DFT results

With HSEsol, we obtain for monoclinic Hf3N4 (C2/m, No. 12) a theoretical lowest direct band-gap energy E_dir of 1.899 eV. When Hf3N4 (cubic Th3P4 type, I-43d) is measured, the band gap is 1.8 eV (nearly direct; spectroscopy combined with theory, soft X-ray spectroscopy).
Calculations on the (10-10) surface of YAgSe2 (P-3m1) (13.9 Å film) with HISS yield a theoretical lowest direct band-gap energy E_dir of 2.198 eV.
Calculations on the rhombohedral RbNbCl6(11-20) surface (R-3, No. 148) (t_film = 9.4 Å) with LDA yield a theoretical lowest direct band-gap energy E_dir of 2.115 eV.
With HSE06, we obtain for the rhombohedral Cs4RbCuSb2(10-10) surface (R-3m, No. 166) (t_film = 9.1 Å) (remark: doubtful: the gap is so narrow that the bands may be crossed or inverted) a theoretical lowest direct band-gap energy E_dir of 0.248 eV.
Calculations on a nanosheet of monoclinic Zr4S7Se (Cm, No. 8) (layer count 2) with HSE06+D3 yield a theoretical lowest direct band-gap energy E_dir of 1.755 eV.
With WC, we obtain for Y2CF2 (P-3m1) a theoretical lowest direct band-gap energy E_dir of 1.228 eV.
With HSE06, we obtain for the (100) surface of Sr2AlBiO6 (I4/m) (11.1 Å film) a theoretical lowest direct band-gap energy E_dir of 1.712 eV.
With HSEsol, we obtain for the (010) surface of K2PbSeTe (P21/m) (13.5 Å film) a theoretical lowest direct band-gap energy E_dir of 1.804 eV.
Calculations on the (010) surface of MgCd2STe2 (Imm2) (13.2 Å film) with HSE06 yield a theoretical lowest direct band-gap energy E_dir of 2.269 eV.
Calculations on a nanosheet of rhombohedral HfZr2S6 (R-3, No. 148) (layer count 1) with HSE06+D3 yield a theoretical lowest direct band-gap energy E_dir of 2.580 eV.
With r2SCAN+rVV10, we obtain for the trigonal Ca2MgS3(10-10) surface (P-3m1, No. 164) (t_film = 10.1 Å) a theoretical lowest direct band-gap energy E_dir of 2.209 eV.
With HISS+SOC, we obtain for orthorhombic Ag2SnSeTe2 (Cmc2_1, No. 36) a theoretical lowest direct band-gap energy E_dir of 0.729 eV and a hole effective mass mh* harmonically averaged over directions of 0.201 m_0.
With HISS, we obtain for In3Ga2P3Sb2 (Cm) a theoretical lowest direct band-gap energy E_dir of 0.995 eV.
Calculations on the tetragonal Pb2CdSSe2(110) surface (I4mm, No. 107) (t_film = 11.9 Å) with HSE06 yield a theoretical lowest direct band-gap energy E_dir of 1.834 eV.
With r2SCAN, we obtain for the scheelite-type BaWO4(001) surface (I4_1/a, No. 88) (t_film = 6.3 Å) a theoretical lowest direct band-gap energy E_dir of 5.082 eV.
Calculations on the tetragonal Cd5STe4(100) surface (I-4m2, No. 119) (t_film = 4.5 Å) with HSE12s yield a theoretical lowest direct band-gap energy E_dir of 2.414 eV.